Computed values

beta-LiErO2
functional: GW (G₀W₀@r²SCAN)
remark: 4f levels left out
calculated direct band gap: 6.62 eV
quasiparticle renormalization factor Z at the VBM: 0.78
quasi-particle pole strength at the conduction band bottom: 0.85